rev-vdW-DF2//r2SCAN+rVV10 run on CoCl2(10-14) with a single extra CoCl2 formula unit, reaction Co* + 2 Cl* + C2H6(g) → CoCl(C2H5)(g) + HCl(g) at the added Co atom (originally bonded to 4 Cl), 1.49 nm² surface cell (remark: r2SCAN+rVV10 missed its lab check on which materials etch; another spin state is close in energy; its electronic state is in doubt) finished: overall reaction energy per atom removed = 3.12 eV
rev-vdW-DF2//r2SCAN+rVV10 run on (10-10) surface of LaCl3, reaction La* + 3 Cl* + 2 C2H6(g) → La vacancy + LaCl(C2H5)2(g) + 2 HCl(g) at a top La atom (originally bonded to 8 Cl), 1.96 nm² surface cell (remark: r2SCAN+rVV10 missed its lab check on which materials etch) finished: overall reaction energy per atom removed = 9.68 eV
RPBE//r2SCAN+rVV10 run on MnCl2(s) [R-3m], etch reaction MnCl2(s) + HBr(g) → MnClBr(g) + HCl(g) (remark: only r2SCAN+rVV10 has a lab check's verdict) finished: overall reaction energy per atom removed = 0.76 eV
r2SCAN+rVV10 run on fivefold site of CrF3(01-12), reaction Cr* + 3 F* + 3 Al(CH3)3(g) → Cr vacancy + Cr(CH3)3(g) + 3 AlF(CH3)2(g) at a top Cr atom (originally bonded to 5 F), 1.27 nm² surface cell (remark: this method missed its lab check on which materials etch; includes a rearrangement of the surface) finished: overall reaction energy per atom removed = 4.74 eV
r2SCAN+rVV10 run on six-coordinate site of α-AlF3(01-12), reaction Al* + 3 F* + HNMe2(g) → Al vacancy + AlF2(NMe2)(g) + HF(g) at a top Al atom (originally bonded to 6 F), 1.92 nm² surface cell (remark: this method missed its lab check on which materials etch) finished: overall reaction energy per atom removed = 6.65 eV
ωB97M-V//r2SCAN+rVV10 run on chlorinated monoclinic HfO2(-111) surface at a Cl coverage of 9.2 nm⁻², reaction Hf* + 4 Cl* + H2O(g) → Hf vacancy + HfCl3(OH)(g) + HCl(g) at a top Hf atom (originally bonded to 4 O and 3 Cl), 1.31 nm² surface cell (remark: r2SCAN+rVV10 missed its lab check on which materials etch; includes the strain of a crowded layer; may include a rearrangement of the surface) finished: overall reaction energy per atom removed = 1.96 eV
r2SCAN+rVV10 run on bulk-phase Ni [Fm-3m], etch reaction Ni(s) + 2 HCl(g) + 2 CO(g) → NiCl2(CO)2(g) + H2(g) (remark: not checked against measurements) finished: overall reaction energy per atom removed = -0.95 eV
HSE06-D3(BJ)//r2SCAN+rVV10 run on ScF3(s) [Pm-3m], etch reaction ScF3(s) + 2 PEt3(g) → ScF3(PEt3)2(g) (remark: only r2SCAN+rVV10 has a lab check's verdict) finished: overall reaction energy per atom removed = 1.28 eV
rev-vdW-DF2//r2SCAN+rVV10 run on (111) surface of SrF2, reaction Sr* + 2 F* + HNMe2(g) → Sr vacancy + SrF(NMe2)(g) + HF(g) at a top Sr atom (originally bonded to 7 F), 1.29 nm² surface cell (remark: r2SCAN+rVV10 missed its lab check on which materials etch) finished: overall reaction energy per atom removed = 7.86 eV
rev-vdW-DF2//r2SCAN+rVV10 run on CdF2(s) [Fm-3m], etch reaction CdF2(s) + H2(g) → CdHF(g) + HF(g) (remark: only r2SCAN+rVV10 has a lab check's verdict) finished: overall reaction energy per atom removed = 2.46 eV
RPBE//r2SCAN+rVV10 run on GaF3(01-12) at its fivefold site, reaction Ga* + 3 F* + 3 CF3COOH(g) → Ga vacancy + Ga(CF3COO)3(g) + 3 HF(g) at a top Ga atom (originally bonded to 5 F), 2.01 nm² cell (remark: r2SCAN+rVV10 missed its lab check on which materials etch) finished: overall reaction energy per atom removed = 2.34 eV
RPBE//r2SCAN+rVV10 run on LaF3(s) [P-3c1], etch reaction LaF3(s) + 2 CH3CN(g) → LaF3(CH3CN)2(g) (remark: only r2SCAN+rVV10 has a lab check's verdict) finished: overall reaction energy per atom removed = 1.40 eV
rev-vdW-DF2//r2SCAN+rVV10 run on PdCl2(s) [Pnnm], etch reaction PdCl2(s) + PEt3(g) → PdCl2(PEt3)(g) (remark: only r2SCAN+rVV10 has a lab check's verdict) finished: overall reaction energy per atom removed = -0.53 eV
r2SCAN+rVV10 run on (-111) surface of HfF4, reaction Hf* + 4 F* + Hacac(g) → Hf vacancy + HfF3(acac)(g) + HF(g) at a top Hf atom (originally bonded to 6 F), 1.78 nm² surface cell (remark: this method missed its lab check on which materials etch) finished: overall reaction energy per atom removed = 2.66 eV
r2SCAN+rVV10 run on FeCl2(10-14), reaction Fe* + 2 Cl* + CH4(g) → Fe vacancy + FeCl(CH3)(g) + HCl(g) at a top Fe atom (originally bonded to 5 Cl), 1.50 nm² cell (remark: this method missed its lab check on which materials etch; includes a rearrangement of the surface; the vacancy's form may be peculiar to r2SCAN+rVV10) finished: overall reaction energy per atom removed = 4.43 eV
r2SCAN+rVV10 run on fluorinated m-HfO2(-111) with 18.3 F/nm², reaction Hf* + 4 F* + Sn(acac)2(g) → Hf vacancy + HfF3(acac)(g) + SnF(acac)(g) at a top Hf atom (originally bonded to 6 F; already out on the surface, 6.3 Å from its lattice site), on a reconstructed surface, cell area 1.31 nm² (remark: this method missed its lab check on which materials etch; the surface has many rebuilt forms, and lower ones may exist; the surface is metastable, as it has a lower form) finished: overall reaction energy per atom removed = 2.07 eV
HSE06-D3(BJ)//r2SCAN+rVV10 run on (110) surface of CuCl, reaction Cu* + Cl* + 2 N2H4(g) → Cu vacancy + CuCl(N2H4)2(g) at a top Cu atom (originally bonded to 3 Cl), 1.60 nm² surface cell (remark: not checked against measurements; the whole slab distorted, so it may not be the real surface) finished: overall reaction energy per atom removed = 0.59 eV
HSE06-D3(BJ)//r2SCAN+rVV10 run on MgF2(s) [P42/mnm], etch reaction MgF2(s) + H(Me2amd)(g) → MgF(Me2amd)(g) + HF(g) (Me2amd = N,N'-dimethylacetamidinate) (remark: only r2SCAN+rVV10 has a lab check's verdict) finished: overall reaction energy per atom removed = 4.11 eV
HSE06-D3(BJ)//r2SCAN+rVV10 run on fluorinated α-Al2O3(0001) with 10.2 F/nm², reaction Al* + 3 F* + 2 NH3(g) → Al vacancy + AlF(NH2)2(g) + 2 HF(g) at a top Al atom (originally bonded to 3 F and 3 O), on a reconstructed surface, cell area 1.37 nm² (remark: r2SCAN+rVV10 missed its lab check on which materials etch; the surface has many rebuilt forms, and lower ones may exist) finished: overall reaction energy per atom removed = 6.32 eV
ωB97M-V//r2SCAN+rVV10 run on HfF4(100), reaction Hf* + 4 F* + 3 Hdmae(g) → Hf vacancy + HfF(dmae)3(g) + 3 HF(g) (dmae = 2-dimethylaminoethoxide) at a top Hf atom (originally bonded to 6 F), 1.52 nm² cell (remark: r2SCAN+rVV10 missed its lab check on which materials etch) finished: overall reaction energy per atom removed = 3.38 eV
rev-vdW-DF2//r2SCAN+rVV10 run on β-ZrF4(-111) surface, reaction Zr* + 4 F* + 4 HCOOH(g) → Zr vacancy + Zr(HCOO)4(g) + 4 HF(g) at a top Zr atom (originally bonded to 6 F), 1.80 nm² surface cell (remark: r2SCAN+rVV10 missed its lab check on which materials etch) finished: overall reaction energy per atom removed = 3.06 eV
rev-vdW-DF2//r2SCAN+rVV10 run on fluorinated bixbyite In2O3(111), with 3.4 F per nm², reaction In* + 3 F* + 2 NMe3(g) → In vacancy + InF3(NMe3)2(g) at a top In atom (originally bonded to 3 O and 3 F), 1.78 nm² cell (remark: not checked against measurements) finished: overall reaction energy per atom removed = 2.71 eV
RPBE//r2SCAN+rVV10 run on (111) surface of BaF2, reaction Ba* + 2 F* + CH3OH(g) → Ba vacancy + BaF(OCH3)(g) + HF(g) at a top Ba atom (originally bonded to 7 F), 1.48 nm² surface cell (remark: r2SCAN+rVV10 missed its lab check on which materials etch) finished: overall reaction energy per atom removed = 5.06 eV
HSE06-D3(BJ)//r2SCAN+rVV10 run on fluorinated rutile SnO2 (110) facet with 9.3 × 10¹⁴ F atoms/cm², reaction Sn* + 4 F* + 2 PMe3(g) → Sn vacancy + SnF4(PMe3)2(g) at a top Sn atom (originally bonded to 5 O and 1 F), 1.29 nm² surface cell (remark: not checked against measurements; sensitive to the slab's thickness) finished: overall reaction energy per atom removed = 3.14 eV